Calculations on Ru substituting for Cu at the coincidence interface of Al-terminated θ-CuAl2(001) with two sheets of graphene (lowest-energy site, 1.08 nm² per solute atom, 3:20 surface-cell supercell match, 15° in-plane twist, strain of 3.5% and -0.4% applied to graphene) with r²SCAN+rVV10 (remark: an idealized interface, with no sites tried inside the graphene) yield a smallest Ru-Al spacing around the Ru solute of 2.46 Å, a smallest Ru-Cu spacing around the Ru solute of 2.55 Å, a net Bader charge of the Ru solute of -4.28 e and a Ru solute Voronoi volume of 13.7 Å^3.